Simulation summary

r2SCAN+U run on K₅EuTaP₄ (space group #9) finished: mean spins with what they induce (Eu) = 6.97 μB
DFT-r2SCAN run on SrMo₆S₈ (space group #148) finished: mean spins with what they induce (Mo) = 0.25 μB
r2SCAN+rVV10 run on C₇H₅MnNO₅ (space group #14) finished: mean spins with what they induce (Mn) = 5 μB
r2SCAN+U run on Ra₂MoF₈ (space group #12) finished: mean spins with what they induce (Mo) = 2 μB